With DFT-r2SCAN, we obtain for Zr9N10 in P63/mmc a density ρ of 6.88 g/cm3, an E_hull (compound itself excluded from the hull) of 67 meV/atom, a cohesive energy of the solid of 7.05 eV per atom and a N(E_F) of 0.20 per eV per atom.
With DFT-r2SCAN, we obtain for AgTi3Se6 in P31m (no spin) a density ρ of 4.92 g/cm3, a cohesive energy of the solid of 4.32 eV per atom and a N(E_F) of 0.508 per eV per atom.
Calculations on Ta5C3N3 in C2/m with DFT-PBEsol yield a density ρ of 13.05 g/cm3, an E_hull (compound itself excluded from the hull) of 121 meV/atom and a N(E_F) of 0.28 per eV per atom.
With r2SCAN+rVV10, we obtain for LiGaTe2 in P41212 a density ρ of 4.48 g/cm3, an E_hull (compound itself excluded from the hull) of 54 meV/atom and a cohesive energy of the solid of 3.08 eV per atom.
Calculations on AlAs with DFT-r2SCAN yield a density ρ of 3.70 g/cm3, an E_hull (compound itself excluded from the hull) of -626 meV/atom and a cohesive energy of the solid of 3.86 eV per atom. Measurements on it find a density of 3.76 g/cm³ (cubic, 300 K) and a cohesive energy of 774 kJ/mol (zincblende, 298 K, atomization enthalpy from thermochemical data).
With r2SCAN+rVV10, we obtain for Y3InSe6 in Cmc21 a density ρ of 5.34 g/cm3, an E_hull (compound itself excluded from the hull) of 17 meV/atom and a cohesive energy of the solid of 4.98 eV per atom.
Calculations on Cu4Mg7InAl4Se16 in P-4 with DFT-r2SCAN yield a density ρ of 4.07 g/cm3, an E_hull (compound itself excluded from the hull) of 56 meV/atom and a cohesive energy of the solid of 3.66 eV per atom.
Calculations on NaCuSnTe2 in Pnma with DFT-r2SCAN yield a density ρ of 5.42 g/cm3, an E_hull (compound itself excluded from the hull) of 46 meV/atom and a cohesive energy of the solid of 2.99 eV per atom.
Calculations on RhSnF7 in Imma with DFT-r2SCAN yield a density ρ of 4.36 g/cm3, an E_hull (compound itself excluded from the hull) of 37 meV/atom and a cohesive energy of the solid of 3.88 eV per atom.
With vdW-DF3-opt2, we obtain for AlGeTe in R-3m a density ρ of 4.45 g/cm3 and an E_hull (compound itself excluded from the hull) of -29 meV/atom.
With DFT-r2SCAN, we obtain for Na3CuCdMo3O12 in Ia-3 a density ρ of 4.44 g/cm3, an E_hull (compound itself excluded from the hull) of 43 meV/atom and a cohesive energy of the solid of 4.91 eV per atom.
With DFT-r2SCAN, we obtain for Sc4ZrN4 in C2/m a density ρ of 4.65 g/cm3, an E_hull (compound itself excluded from the hull) of 18 meV/atom, a cohesive energy of the solid of 6.48 eV per atom and a N(E_F) of 0.24 per eV per atom.
Calculations on Mo4GaAlB4 in P2/c with DFT-r2SCAN yield a density ρ of 7.87 g/cm3, an E_hull (compound itself excluded from the hull) of 23 meV/atom, a cohesive energy of the solid of 5.80 eV per atom and a N(E_F) of 0.24 per eV per atom.
Calculations on Ni7CuGe2Si2 in P-62m with DFT-r2SCAN yield a density ρ of 8.10 g/cm3, an E_hull (compound itself excluded from the hull) of 20 meV/atom, a cohesive energy of the solid of 4.82 eV per atom and a N(E_F) of 0.19 per eV per atom.
With DFT-r2SCAN, we obtain for LiSn3 in R-3m a density ρ of 4.97 g/cm3, an E_hull (compound itself excluded from the hull) of 55 meV/atom and a N(E_F) of 0.06 per eV per atom.
With r2SCAN+U, we obtain for Ca10CoCr9O38(O2) in P1 a density ρ of 3.16 g/cm3 and an E_hull (compound itself excluded from the hull) of 42 meV/atom.